Simulation summary

- BeMg2Si3P6 [I-42d], temperature: 300, mass of: Be, mass: 24.3: Boltzmann equation in r2SCAN, with Be's mass set to 24.3 mean lattice thermal conductivity at 300 K by the Boltzmann equation in r2SCAN, with one element's mass changed 18.29 W/(m K), lattice thermal conductivity in its best direction at 300 K by the Boltzmann equation in r2SCAN, with one element's mass changed 19.00 W/(m K), lattice thermal conductivity in its worst direction at 300 K by the Boltzmann equation in r2SCAN, with one element's mass changed 16.86 W/(m K), ratio of the best direction's lattice thermal conductivity to the worst's at 300 K by the Boltzmann equation in r2SCAN, with one element's mass changed 1.13, mean lattice thermal conductivity with one isotope of each element at 300 K by the Boltzmann equation in r2SCAN, with one element's mass changed 18.53 W/(m K), mean width of the phonons, as a share of their frequency, at 300 K by the Boltzmann equation in r2SCAN, with one element's mass changed 0.57 %
- SnSi [F-43m], temperature: 300, mass of: Si, mass: 72.6: Boltzmann equation in r2SCAN+rVV10, with Si's mass set to 72.6 mean lattice thermal conductivity at 300 K by the Boltzmann equation in r2SCAN, with one element's mass changed 50.57 W/(m K), lattice thermal conductivity in its best direction at 300 K by the Boltzmann equation in r2SCAN, with one element's mass changed 50.57 W/(m K), lattice thermal conductivity in its worst direction at 300 K by the Boltzmann equation in r2SCAN, with one element's mass changed 50.57 W/(m K), ratio of the best direction's lattice thermal conductivity to the worst's at 300 K by the Boltzmann equation in r2SCAN, with one element's mass changed 1.00, mean lattice thermal conductivity with one isotope of each element at 300 K by the Boltzmann equation in r2SCAN, with one element's mass changed 54.37 W/(m K), mean width of the phonons, as a share of their frequency, at 300 K by the Boltzmann equation in r2SCAN, with one element's mass changed 0.44 %
- IrPTe [Pca21], temperature: 300, mass of: Te, mass: 79.0: Boltzmann equation in r2SCAN, with Te's mass set to 79 mean lattice thermal conductivity at 300 K by the Boltzmann equation in r2SCAN, with one element's mass changed 26.58 W/(m K), lattice thermal conductivity in its best direction at 300 K by the Boltzmann equation in r2SCAN, with one element's mass changed 29.44 W/(m K), lattice thermal conductivity in its worst direction at 300 K by the Boltzmann equation in r2SCAN, with one element's mass changed 22.29 W/(m K), ratio of the best direction's lattice thermal conductivity to the worst's at 300 K by the Boltzmann equation in r2SCAN, with one element's mass changed 1.32, mean lattice thermal conductivity with one isotope of each element at 300 K by the Boltzmann equation in r2SCAN, with one element's mass changed 27.22 W/(m K), mean width of the phonons, as a share of their frequency, at 300 K by the Boltzmann equation in r2SCAN, with one element's mass changed 0.26 %
- ordered Hg0.5Zn0.5Te [I-42d], temperature: 300, mass of: Hg, mass: 112.4: Boltzmann equation in r2SCAN, with Hg's mass set to 112.4 mean lattice thermal conductivity at 300 K by the Boltzmann equation in r2SCAN, with one element's mass changed 1.64 W/(m K), lattice thermal conductivity in its best direction at 300 K by the Boltzmann equation in r2SCAN, with one element's mass changed 1.72 W/(m K), lattice thermal conductivity in its worst direction at 300 K by the Boltzmann equation in r2SCAN, with one element's mass changed 1.61 W/(m K), ratio of the best direction's lattice thermal conductivity to the worst's at 300 K by the Boltzmann equation in r2SCAN, with one element's mass changed 1.07, mean lattice thermal conductivity with one isotope of each element at 300 K by the Boltzmann equation in r2SCAN, with one element's mass changed 1.65 W/(m K), mean width of the phonons, as a share of their frequency, at 300 K by the Boltzmann equation in r2SCAN, with one element's mass changed 3.45 %
- ordered Mg0.75Zn0.25O [Pm-3m], temperature: 300, grain: 20, mass of: Zn, mass: 24.3: Boltzmann equation in r2SCAN, with Zn's mass set to 24.3 mean lattice thermal conductivity at 300 K by the Boltzmann equation in r2SCAN, with one element's mass changed 39.82 W/(m K), lattice thermal conductivity in its best direction at 300 K by the Boltzmann equation in r2SCAN, with one element's mass changed 39.82 W/(m K), lattice thermal conductivity in its worst direction at 300 K by the Boltzmann equation in r2SCAN, with one element's mass changed 39.82 W/(m K), ratio of the best direction's lattice thermal conductivity to the worst's at 300 K by the Boltzmann equation in r2SCAN, with one element's mass changed 1.00, mean lattice thermal conductivity with one isotope of each element at 300 K by the Boltzmann equation in r2SCAN, with one element's mass changed 41.89 W/(m K), mean width of the phonons, as a share of their frequency, at 300 K by the Boltzmann equation in r2SCAN, with one element's mass changed 1.06 %
- Sn3Ge4Si [P-43m], temperature: 300, mass of: Si, mass: 118.7: Boltzmann equation in r2SCAN+rVV10, with Si's mass set to 118.7 mean lattice thermal conductivity at 300 K by the Boltzmann equation in r2SCAN, with one element's mass changed 32.04 W/(m K), lattice thermal conductivity in its best direction at 300 K by the Boltzmann equation in r2SCAN, with one element's mass changed 32.04 W/(m K), lattice thermal conductivity in its worst direction at 300 K by the Boltzmann equation in r2SCAN, with one element's mass changed 32.04 W/(m K), ratio of the best direction's lattice thermal conductivity to the worst's at 300 K by the Boltzmann equation in r2SCAN, with one element's mass changed 1.00, mean lattice thermal conductivity with one isotope of each element at 300 K by the Boltzmann equation in r2SCAN, with one element's mass changed 34.55 W/(m K), mean width of the phonons, as a share of their frequency, at 300 K by the Boltzmann equation in r2SCAN, with one element's mass changed 0.46 %
- AlRb5O4 [P21/c], temperature: 300, mass of: Rb, mass: 204.4: Boltzmann equation in r2SCAN, with Rb's mass set to 204.4 mean lattice thermal conductivity at 300 K by the Boltzmann equation in r2SCAN, with one element's mass changed 0.44 W/(m K), lattice thermal conductivity in its best direction at 300 K by the Boltzmann equation in r2SCAN, with one element's mass changed 0.46 W/(m K), lattice thermal conductivity in its worst direction at 300 K by the Boltzmann equation in r2SCAN, with one element's mass changed 0.41 W/(m K), ratio of the best direction's lattice thermal conductivity to the worst's at 300 K by the Boltzmann equation in r2SCAN, with one element's mass changed 1.10, mean lattice thermal conductivity with one isotope of each element at 300 K by the Boltzmann equation in r2SCAN, with one element's mass changed 0.44 W/(m K), mean width of the phonons, as a share of their frequency, at 300 K by the Boltzmann equation in r2SCAN, with one element's mass changed 4.58 %
- GaBa3N3 [P63/m], temperature: 300, mass of: Ba, mass: 226.0: Boltzmann equation in r2SCAN, with Ba's mass set to 226 mean lattice thermal conductivity at 300 K by the Boltzmann equation in r2SCAN, with one element's mass changed 2.20 W/(m K), lattice thermal conductivity in its best direction at 300 K by the Boltzmann equation in r2SCAN, with one element's mass changed 3.10 W/(m K), lattice thermal conductivity in its worst direction at 300 K by the Boltzmann equation in r2SCAN, with one element's mass changed 1.75 W/(m K), ratio of the best direction's lattice thermal conductivity to the worst's at 300 K by the Boltzmann equation in r2SCAN, with one element's mass changed 1.77, mean lattice thermal conductivity with one isotope of each element at 300 K by the Boltzmann equation in r2SCAN, with one element's mass changed 2.21 W/(m K), mean width of the phonons, as a share of their frequency, at 300 K by the Boltzmann equation in r2SCAN, with one element's mass changed 2.79 %
- Ga3In2ScO9 [P63cm], temperature: 300, mass of: Sc, mass: 114.8: Boltzmann equation in r2SCAN, with Sc's mass set to 114.8 mean lattice thermal conductivity at 300 K by the Boltzmann equation in r2SCAN, with one element's mass changed 12.44 W/(m K), lattice thermal conductivity in its best direction at 300 K by the Boltzmann equation in r2SCAN, with one element's mass changed 12.74 W/(m K), lattice thermal conductivity in its worst direction at 300 K by the Boltzmann equation in r2SCAN, with one element's mass changed 12.29 W/(m K), ratio of the best direction's lattice thermal conductivity to the worst's at 300 K by the Boltzmann equation in r2SCAN, with one element's mass changed 1.04, mean lattice thermal conductivity with one isotope of each element at 300 K by the Boltzmann equation in r2SCAN, with one element's mass changed 12.50 W/(m K), mean width of the phonons, as a share of their frequency, at 300 K by the Boltzmann equation in r2SCAN, with one element's mass changed 1.83 %
- Cu6As4S9 [P21], temperature: 300, mass of: Cu, mass: 200.0: Boltzmann equation in r2SCAN+rVV10, with Cu's mass set to 200 mean lattice thermal conductivity at 300 K by the Boltzmann equation in r2SCAN, with one element's mass changed 1.73 W/(m K), lattice thermal conductivity in its best direction at 300 K by the Boltzmann equation in r2SCAN, with one element's mass changed 1.83 W/(m K), lattice thermal conductivity in its worst direction at 300 K by the Boltzmann equation in r2SCAN, with one element's mass changed 1.55 W/(m K), ratio of the best direction's lattice thermal conductivity to the worst's at 300 K by the Boltzmann equation in r2SCAN, with one element's mass changed 1.18, mean lattice thermal conductivity with one isotope of each element at 300 K by the Boltzmann equation in r2SCAN, with one element's mass changed 1.74 W/(m K), mean width of the phonons, as a share of their frequency, at 300 K by the Boltzmann equation in r2SCAN, with one element's mass changed 2.68 %
- MoIn2N4 [Fd-3m], temperature: 300, grain: 20, mass of: Mo, mass: 183.8: Boltzmann equation in r2SCAN+rVV10, with Mo's mass set to 183.8 mean lattice thermal conductivity at 300 K by the Boltzmann equation in r2SCAN, with one element's mass changed 17.52 W/(m K), lattice thermal conductivity in its best direction at 300 K by the Boltzmann equation in r2SCAN, with one element's mass changed 17.52 W/(m K), lattice thermal conductivity in its worst direction at 300 K by the Boltzmann equation in r2SCAN, with one element's mass changed 17.52 W/(m K), ratio of the best direction's lattice thermal conductivity to the worst's at 300 K by the Boltzmann equation in r2SCAN, with one element's mass changed 1.00, mean lattice thermal conductivity with one isotope of each element at 300 K by the Boltzmann equation in r2SCAN, with one element's mass changed 18.15 W/(m K), mean width of the phonons, as a share of their frequency, at 300 K by the Boltzmann equation in r2SCAN, with one element's mass changed 1.56 %
- zinc-blende magnesium selenide, temperature: 300, mass of: Mg, mass: 65.4: Boltzmann equation in r2SCAN, with Mg's mass set to 65.4 mean lattice thermal conductivity at 300 K by the Boltzmann equation in r2SCAN, with one element's mass changed 17.87 W/(m K), lattice thermal conductivity in its best direction at 300 K by the Boltzmann equation in r2SCAN, with one element's mass changed 17.87 W/(m K), lattice thermal conductivity in its worst direction at 300 K by the Boltzmann equation in r2SCAN, with one element's mass changed 17.87 W/(m K), ratio of the best direction's lattice thermal conductivity to the worst's at 300 K by the Boltzmann equation in r2SCAN, with one element's mass changed 1.00, mean lattice thermal conductivity with one isotope of each element at 300 K by the Boltzmann equation in r2SCAN, with one element's mass changed 19.05 W/(m K), mean width of the phonons, as a share of their frequency, at 300 K by the Boltzmann equation in r2SCAN, with one element's mass changed 0.83 %